Calculated properties

With PBEsol+DMFT, we obtain for MgHf2Ni9 (space group P4/mmm, #123) ((001)-plane biaxial strain: +0.8%) a largest long-lived d-shell local moment in the paramagnetic state of 0.292 Bohr magnetons, an instantaneous d-shell moment (maximum over sites) of 1.012 Bohr magnetons and a quasiparticle mass enhancement 1/Z of 1.654.
Calculations on cubic Mn3Ga (space group Fm-3m, #225) (at a pressure of 3 GPa) with PBEsol+DMFT yield a largest long-lived d-shell local moment in the paramagnetic state of 2.186 Bohr magnetons and an instantaneous d-shell moment (maximum over sites) of 2.739 Bohr magnetons.
Calculations on PdSiS (space group Pca21, #29) with PBEsol+DMFT yield a largest long-lived d-shell local moment in the paramagnetic state of 0.000 Bohr magnetons and an instantaneous d-shell moment (maximum over sites) of 0.852 Bohr magnetons.
Calculations on TiAu3 (space group Pm-3m, #221) with PBEsol+DMFT yield a largest long-lived d-shell local moment in the paramagnetic state of 1.287 Bohr magnetons, an instantaneous d-shell moment (maximum over sites) of 1.942 Bohr magnetons and a quasiparticle mass enhancement 1/Z of 2.015.
With PBEsol+DMFT, we obtain for molybdenum diselenide (MoSe2) (space group P21/m, #11) ((001)-plane biaxial strain: -1.2%) a largest long-lived d-shell local moment in the paramagnetic state of 0.000 Bohr magnetons, an instantaneous d-shell moment (maximum over sites) of 1.732 Bohr magnetons and a quasiparticle mass enhancement 1/Z of 1.060.
Calculations on MgLa3Mn (space group Pm-3m, #221) with PBEsol+DMFT yield a largest long-lived d-shell local moment in the paramagnetic state of 0.624 Bohr magnetons, an instantaneous d-shell moment (maximum over sites) of 2.044 Bohr magnetons and a quasiparticle mass enhancement 1/Z of 1.243.
With PBEsol+DMFT, we obtain for BaIrRhO6 (space group P312, #149) (at a pressure of 8 GPa) a largest long-lived d-shell local moment in the paramagnetic state of 0.047 Bohr magnetons, an instantaneous d-shell moment (maximum over sites) of 1.279 Bohr magnetons and a quasiparticle mass enhancement 1/Z of 1.012.
Calculations on RbCuAlF6 (space group P312, #149) with PBEsol+DMFT yield a largest long-lived d-shell local moment in the paramagnetic state of 0.961 Bohr magnetons and an instantaneous d-shell moment (maximum over sites) of 0.980 Bohr magnetons.
Calculations on α-TiAu with PBEsol+DMFT yield a largest long-lived d-shell local moment in the paramagnetic state of 0.136 Bohr magnetons, an instantaneous d-shell moment (maximum over sites) of 1.659 Bohr magnetons and a quasiparticle mass enhancement 1/Z of 1.155.
Calculations on TiZr2N (space group Immm, #71) with PBEsol+DMFT yield a largest long-lived d-shell local moment in the paramagnetic state of 0.136 Bohr magnetons, an instantaneous d-shell moment (maximum over sites) of 1.551 Bohr magnetons and a quasiparticle mass enhancement 1/Z of 1.084.
With PBEsol+DMFT, we obtain for KMnVF6 (space group P312, #149) ((0001)-plane biaxial strain: -1%) a largest long-lived d-shell local moment in the paramagnetic state of 4.917 Bohr magnetons and an instantaneous d-shell moment (maximum over sites) of 4.925 Bohr magnetons.
Calculations on Ni3Au2Ga2 (space group R-3m, #166) with PBEsol+DMFT yield a largest long-lived d-shell local moment in the paramagnetic state of 0.087 Bohr magnetons, an instantaneous d-shell moment (maximum over sites) of 0.990 Bohr magnetons and a quasiparticle mass enhancement 1/Z of 1.289.
Calculations on Heusler FeCo2Ge (space group Fm-3m) with PBEsol+DMFT yield a largest long-lived d-shell local moment in the paramagnetic state of 2.548 Bohr magnetons and an instantaneous d-shell moment (maximum over sites) of 2.742 Bohr magnetons.
Calculations on W2Fe3As (space group P63/mmc, #194) with PBEsol+DMFT yield a largest long-lived d-shell local moment in the paramagnetic state of 0.711 Bohr magnetons, an instantaneous d-shell moment (maximum over sites) of 1.865 Bohr magnetons and a quasiparticle mass enhancement 1/Z of 1.827.
Calculations on Co4Ni (space group Immm, #71) ((100)-plane biaxial strain: +1%) with PBEsol+DMFT yield a largest long-lived d-shell local moment in the paramagnetic state of 0.838 Bohr magnetons, an instantaneous d-shell moment (maximum over sites) of 1.629 Bohr magnetons and a quasiparticle mass enhancement 1/Z of 2.248.
With PBEsol+DMFT, we obtain for VCrPt6 (space group P4/mmm) a largest long-lived d-shell local moment in the paramagnetic state of 3.907 Bohr magnetons and an instantaneous d-shell moment (maximum over sites) of 4.065 Bohr magnetons.
Calculations on iron antimonate (FeSbO4) (space group I41md, #109) ((001)-plane biaxial strain: -2.4%) with PBEsol+DMFT yield a largest long-lived d-shell local moment in the paramagnetic state of 4.698 Bohr magnetons and an instantaneous d-shell moment (maximum over sites) of 4.726 Bohr magnetons.
Calculations on MnAl (space group Pm-3m) (-1.5% uniaxial strain along [111]) with PBEsol+DMFT yield a largest long-lived d-shell local moment in the paramagnetic state of 1.941 Bohr magnetons, an instantaneous d-shell moment (maximum over sites) of 2.553 Bohr magnetons and a quasiparticle mass enhancement 1/Z of 4.262.
Calculations on Hf2FeIn (space group P4/mmm, #123) with PBEsol+DMFT yield a largest long-lived d-shell local moment in the paramagnetic state of 0.686 Bohr magnetons, an instantaneous d-shell moment (maximum over sites) of 1.791 Bohr magnetons and a quasiparticle mass enhancement 1/Z of 1.688.
With PBEsol+DMFT, we obtain for Ti2Ag3 (space group Cmcm) a largest long-lived d-shell local moment in the paramagnetic state of 0.738 Bohr magnetons, an instantaneous d-shell moment (maximum over sites) of 1.811 Bohr magnetons and a quasiparticle mass enhancement 1/Z of 1.766.
Calculations on Ta5Ru (space group C2/m, #12) ((001)-plane biaxial strain: -1.5%) with PBEsol+DMFT yield a largest long-lived d-shell local moment in the paramagnetic state of 0.000 Bohr magnetons, an instantaneous d-shell moment (maximum over sites) of 1.507 Bohr magnetons and a quasiparticle mass enhancement 1/Z of 1.012.
With PBEsol+DMFT, we obtain for ScVCu4Ga2 (space group P4/mmm, #123) (remark: not the ground state) a largest long-lived d-shell local moment in the paramagnetic state of 2.587 Bohr magnetons and an instantaneous d-shell moment (maximum over sites) of 2.959 Bohr magnetons.
With PBEsol+DMFT, we obtain for ordered Ta0.5Nb0.5Co2 (space group P-3m1, #164) a largest long-lived d-shell local moment in the paramagnetic state of 0.389 Bohr magnetons, an instantaneous d-shell moment (maximum over sites) of 1.764 Bohr magnetons and a quasiparticle mass enhancement 1/Z of 1.470.
With PBEsol+DMFT, we obtain for Nb6AlSnC2 (space group Fm-3m) a largest long-lived d-shell local moment in the paramagnetic state of 0.238 Bohr magnetons, an instantaneous d-shell moment (maximum over sites) of 1.732 Bohr magnetons and a quasiparticle mass enhancement 1/Z of 1.154.
Calculations on Nb6CuP2 (space group P-62m, #189) (at the lattice parameters of Zr6CuP2) with PBEsol+DMFT yield a largest long-lived d-shell local moment in the paramagnetic state of 0.205 Bohr magnetons, an instantaneous d-shell moment (maximum over sites) of 1.772 Bohr magnetons and a quasiparticle mass enhancement 1/Z of 1.150.
Calculations on CoRh (space group Pnma, #62) with PBEsol+DMFT yield a largest long-lived d-shell local moment in the paramagnetic state of 0.861 Bohr magnetons, an instantaneous d-shell moment (maximum over sites) of 1.697 Bohr magnetons and a quasiparticle mass enhancement 1/Z of 1.980.
With PBEsol+DMFT, we obtain for Pt2NiAl3 (space group P-4m2, #115) a largest long-lived d-shell local moment in the paramagnetic state of 0.162 Bohr magnetons, an instantaneous d-shell moment (maximum over sites) of 1.039 Bohr magnetons and a quasiparticle mass enhancement 1/Z of 1.311.
With PBEsol+DMFT, we obtain for PtNi3Se6 (space group R3, #146) a largest long-lived d-shell local moment in the paramagnetic state of 0.151 Bohr magnetons, an instantaneous d-shell moment (maximum over sites) of 1.020 Bohr magnetons and a quasiparticle mass enhancement 1/Z of 1.219.
With PBEsol+DMFT, we obtain for ordered NiWSi1.5Ge0.5 (space group P4mm, #99) ([100]–[001] shear strain: +4.5%) a largest long-lived d-shell local moment in the paramagnetic state of 0.054 Bohr magnetons, an instantaneous d-shell moment (maximum over sites) of 0.972 Bohr magnetons and a quasiparticle mass enhancement 1/Z of 1.056.
Calculations on Nb4TiC3 (space group P63/mmc) with PBEsol+DMFT yield a largest long-lived d-shell local moment in the paramagnetic state of 0.362 Bohr magnetons, an instantaneous d-shell moment (maximum over sites) of 1.695 Bohr magnetons and a quasiparticle mass enhancement 1/Z of 1.180.
Calculations on Ta2TiSiC4 (space group P3m1, #156) with PBEsol+DMFT yield a largest long-lived d-shell local moment in the paramagnetic state of 0.106 Bohr magnetons, an instantaneous d-shell moment (maximum over sites) of 1.476 Bohr magnetons and a quasiparticle mass enhancement 1/Z of 1.044.
Calculations on Sr2NiF6 (space group P-3m1) with PBEsol+DMFT yield a largest long-lived d-shell local moment in the paramagnetic state of 1.928 Bohr magnetons and an instantaneous d-shell moment (maximum over sites) of 1.946 Bohr magnetons.